{"compound": "HfZrSn₂O₈", "space_group": "P422, tetragonal", "method": "r2SCAN", "volume [Å³ per atom]": 11}
{"compound": "PbZn₃S₂Se₂", "space_group": "Pmm2, orthorhombic", "method": "PBEsol", "calculated Eg (direct) [eV]": 1.406}
{"compound": "InGaAl₄Sb₂As₄", "space_group": "C2/m, monoclinic", "method": "r2SCAN", "ρ_calc [g/cc]": 5.479, "⟨dNN⟩ [Å]": 2.591, "lattice parameter a [Å]": 6.685, "lattice parameter b [Å]": 12.14, "unit-cell edge length c [Å]": 6.700, "∠(a, c) of the conventional cell [deg]": 111.3}
{"compound": "MgBr₂", "space_group": "Fm3̄m, cubic", "method": "HSE06", "calculated band-gap energy [eV]": 2.8, "experiment": "MgBr2 (P-3m1): band gap 8.2 eV"}